DFT results

## Be2CoHf in Fm-3m
MACE-MPA-0 (machine-learned potential) results
lowest optical-branch frequency at the BZ center (negative for an imaginary mode): 131.6 cm⁻¹